First-principles data

monoclinic O₈Si₃Ti (P2/m) was studied in r²SCAN, where its average volume per atom equals 8.4 Å3/atom.